First-principles data

* Sr2Sn (space group Pnma, #62), (001) facet, 20.0 Å film: HSEsol electron affinity χ 2.2 eV
* SrPdSb (space group P-6m2, #187), (11-20) facet, 9.1 Å film: TASK electron work function 3.5 eV